According to PBEsol+D3(BJ), ordered Al0.75Ga0.25As in P-43m ((111) in-plane biaxial strain of +1.5%) has an electron effective mass of 0.13 m_0.
At the r²SCAN+D3(BJ) level, 2H-CuGaO2 in P63/mmc (+3% biaxial strain in the (0001) plane, other dimensions held) shows an electron effective mass of 0.48 m_0.
According to DFT (PBE), MgO in Fm-3m has an electron effective mass of 0.34 m_0.
According to DFT (PBE), the cesium potassium indium iodide Cs2KInI6 in Fm-3m has an electron effective mass of 0.34 m_0.
At the DFT (PBE) level, Cs2SrZnBr6 in I4/m shows an electron effective mass of 0.35 m_0.
At the DFT (PBEsol) level, Na3H6TaO7 in R3 ((0001) in-plane biaxial strain of +2.4%) shows an electron effective mass of 0.54 m_0.
According to r²SCAN+D3(BJ), the lead mercury telluride PbHgTe2 in R3m ((0001) in-plane biaxial strain of +3.6%) has an electron effective mass of 0.25 m_0.
At the DFT-LDA level, β-quartz SiO2 shows an electron effective mass of 0.67 m_0. When SiO2 (amorphous) is measured, the electron mass is 0.5 m_e (film, tunnelling effective mass, thermally grown thin oxide, Fowler-Nordheim tunnelling).
At the DFT (PBEsol) level, the molybdenum chromium oxide MoCrO6 in Amm2 ((001) in-plane biaxial strain of +2.4%) (remark: doubtful) shows an electron effective mass of 1.14 m_0.
At the DFT (PBE) level, the yttrium gallium aluminum oxide YGa2AlO6 in R3 shows an electron effective mass of 0.34 m_0.
At the r2SCAN meta-GGA level, ordered Ge0.5Si0.5O2 in P2/c (under biaxial strain of +2% in the (001) plane, other dimensions fixed) shows an electron effective mass of 0.30 m_0.
According to DFT (PBEsol), the barium zirconium tin oxide Ba3ZrSn2O9 in P4/mmm has an electron effective mass of 0.25 m_0.